single Pd atom adsorbed on monolayer 1T-SnS2 by HSE06+D3(BJ)//r2SCAN+rVV10 (remark: the same calculation in r2SCAN+rVV10 missed its lab check on metal adatoms) → adsorption energy from the free atom (negative if bound) -3.112 eV